DFT results

When tetragonal In7N2P5 [#119] is calculated with r2SCAN meta-GGA, the atomic volume is 22.4 Å³/atom. We ran r2SCAN meta-GGA on rhombohedral Ag3RhSr4 [#166] (at the lattice parameters of Ca4RhAg3) and found that its second-order elastic constant C33 is 116.3 GPa, its second-order elastic constant C44 is 21.41 GPa, its Poisson's ratio (Voigt–Reuss–Hill average) is 0.350, its longitudinal sound velocity v_l (polycrystalline) is 3.901 km/s, its v_t (polycrystal) is 1.873 km/s and its θ_D from elastic constants is 218.7 K.